We ran PBE on GaBBi2 in P3m1 (+0.8% biaxial strain in the (0001) plane) (remark: doubtful) and found that its E_strained − E_unstrained is 0.890 meV/atom. We ran PBEsol on ordered CdSe0.75Te0.25 in P3m1 (-1.5% uniaxial strain along [0001]) and found that its E_strained − E_unstrained is 1.136 meV/atom and its uniaxial tensile stress (negative in compression) is -0.823 GPa. We ran AM05 on ordered Hg0.375Zn0.625S in P3m1 (+3% biaxial strain in the (0001) plane, other dimensions held) and found that its E_strained − E_unstrained is 16.22 meV/atom and its mean in-plane stress (negative in compression) is 3.738 GPa. We ran LDA on potassium tantalum niobium oxide (K2TaNbO6) in R3m (-1.5% biaxial strain in the (11-20) plane) and found that its E_strained − E_unstrained is 7.775 meV/atom and its mean in-plane stress (negative in compression) is -6.885 GPa. When barium zirconium titanium oxide (Ba2ZrTiO6) in P4/mmm (-1% uniaxial strain along [001]) is calculated with PBEsol, the E_strained − E_unstrained is 1.309 meV/atom and the uniaxial tensile stress (negative in compression) is -2.888 GPa. We ran RPBE on a two-dimensional crystal of S1 Se1 Sn1 (+3% biaxial strain in its plane) and found that its E_strained − E_unstrained is 16.18 meV/atom and its mean in-plane stress (σxx + σyy)/2 (negative in compression) is 1.951 N/m. When Sr2ZrTiO6 in Fm-3m (-3% uniaxial strain along [001]) is calculated with MACE-MPA-0 (machine-learned potential), the E_strained − E_unstrained is 11.09 meV/atom and the uniaxial tensile stress (negative in compression) is -9.194 GPa. When cubic SrTiO3 in Pm-3m (-1% uniaxial strain along [001]) is calculated with LDA, the E_strained − E_unstrained is 1.284 meV/atom and the uniaxial tensile stress (negative in compression) is -3.482 GPa. When WN2 in P-6m2 (-1% uniaxial strain along [1-100]) is calculated with PBEsol, the E_strained − E_unstrained is 1.575 meV/atom and the uniaxial tensile stress (negative in compression) is -5.428 GPa. We ran PBE+D3(BJ) on Hf1 S1 Se1 in P3m1 (+1.5% biaxial strain in the (0001) plane) and found that its E_strained − E_unstrained is 4.118 meV/atom and its mean in-plane stress (negative in compression) is 2.185 GPa. We ran PET-MAD-S 1.6+D3(BJ) (machine-learned potential) on Bi3 Sb1 Te6 in R3m (-1.5% biaxial strain in the (0001) plane, other dimensions held) and found that its E_strained − E_unstrained is 3.694 meV/atom and its mean in-plane stress (negative in compression) is -1.184 GPa. We ran LDA on Bi2 Ge1 Sb2 Te7 in P-3m1 (-3.6% biaxial strain in the (0001) plane) and found that its E_strained − E_unstrained is 20.68 meV/atom and its mean in-plane stress (negative in compression) is -3.082 GPa. We ran SevenNet-l3i5 (machine-learned potential) on CrN in I4/mmm (+1% uniaxial strain along [001]) and found that its E_strained − E_unstrained is 0.076 meV/atom and its uniaxial tensile stress (negative in compression) is 0.268 GPa. When intermetallic AgCu11Al4 in P-4m2 (+1.5% biaxial strain in the (001) plane, other dimensions held) is calculated with PET-OMAD-S (machine-learned potential), the E_strained − E_unstrained is 4.371 meV/atom and the mean in-plane stress (negative in compression) is 3.621 GPa. We ran PET-OMat-S+D3(BJ) (machine-learned potential) on lithium strontium titanium hydride (LiSrTiH6) in F-43m (-2% uniaxial strain along [111]) and found that its E_strained − E_unstrained is 0.883 meV/atom and its uniaxial tensile stress (negative in compression) is -1.138 GPa. We ran SevenNet-0+D3(BJ) (machine-learned potential) on Bi4Sb2Te5Se in P3m1 (+1% biaxial strain in the (0001) plane) and found that its E_strained − E_unstrained is 0.804 meV/atom and its mean in-plane stress (negative in compression) is 0.401 GPa. When 4H-SiC in P63mc (+4.5% biaxial strain in the (0001) plane) is calculated with PBE, the E_strained − E_unstrained is 69.10 meV/atom and the mean in-plane stress (negative in compression) is 21.45 GPa. When ordered Cd0.2Zn0.8S in P3m1 (+2% biaxial strain in the (0001) plane, other dimensions held) is calculated with Stillinger-Weber (force field), the E_strained − E_unstrained is 9.684 meV/atom and the mean in-plane stress (negative in compression) is 3.723 GPa. When rutile GeO2 (-1% biaxial strain in the (001) plane) is calculated with revTPSS, the E_strained − E_unstrained is 6.166 meV/atom and the mean in-plane stress (negative in compression) is -4.142 GPa. We ran PBEsol on TiSn3S6Se2 in Cm (+2.4% biaxial strain in the (001) plane) and found that its E_strained − E_unstrained is 6.258 meV/atom and its mean in-plane stress (negative in compression) is 1.801 GPa. When h-BN in P63/mmc (+1.5% biaxial strain in the (0001) plane) is calculated with LDA, the E_strained − E_unstrained is 12.44 meV/atom and the mean in-plane stress (negative in compression) is 16.21 GPa. When lanthanum yttrium nitride (LaYN2) in C2/m (+2.25% shear strain between [010] and [001]) is calculated with PET-MAD-S 1.6+D3(BJ) (machine-learned potential), the E_strained − E_unstrained is 2.432 meV/atom and the shear stress is 2.097 GPa. We ran vdW-DF2 on intermetallic AuIn4 in Ccce (-1% biaxial strain in the (010) plane) (remark: doubtful) and found that its E_strained − E_unstrained is 0.725 meV/atom. We ran PBE on potassium silver selenide (KAg3Se2) in C2/m (+1.5% biaxial strain in the (010) plane) and found that its E_strained − E_unstrained is 1.631 meV/atom and its mean in-plane stress (negative in compression) is 0.715 GPa. When MgCdZnO3 in P3m1 (+4.5% uniaxial strain along [0001], other dimensions held) is calculated with PET-OMAD-S (machine-learned potential), the E_strained − E_unstrained is 17.77 meV/atom and the uniaxial tensile stress (negative in compression) is 9.445 GPa. We ran r²SCAN on cubic BaTiO3 in Pm-3m (+1.5% uniaxial strain along [111]) and found that its E_strained − E_unstrained is 2.664 meV/atom and its uniaxial tensile stress (negative in compression) is 4.701 GPa. When SrCaAl4Si4 in P2/m (-3% biaxial strain in the (001) plane, other dimensions held) is calculated with MACE-MPA-0 (machine-learned potential), the E_strained − E_unstrained is 19.72 meV/atom and the mean in-plane stress (negative in compression) is -5.167 GPa. We ran PET-OMAD-S+D3(BJ) (machine-learned potential) on WMoS3Te in P3m1 (+1.5% biaxial strain in the (0001) plane) and found that its E_strained − E_unstrained is 6.580 meV/atom and its mean in-plane stress (negative in compression) is 3.822 GPa. We ran r²SCAN on La1 Na1 Nb1 O6 Sc1 in C2/m (+2% uniaxial strain along [100]) and found that its E_strained − E_unstrained is 3.508 meV/atom and its uniaxial tensile stress (negative in compression) is 4.468 GPa. When Sn2GeSiO8 in Cmm2 (-1.5% uniaxial strain along [001]) is calculated with SevenNet-0 (machine-learned potential), the E_strained − E_unstrained is 2.565 meV/atom and the uniaxial tensile stress (negative in compression) is -5.194 GPa. When intermetallic Fe7Ni in P4/mmm (+4.5% shear strain between [110] and [001]) is calculated with EAM (force field), the E_strained − E_unstrained is 9.936 meV/atom and the shear stress is 5.959 GPa. When a sheet of WMoS2Te2 (+4.8% biaxial strain in its plane) is calculated with PET-OMAD-S (machine-learned potential), the E_strained − E_unstrained is 49.46 meV/atom and the mean in-plane stress (σxx + σyy)/2 (negative in compression) is 4.843 N/m.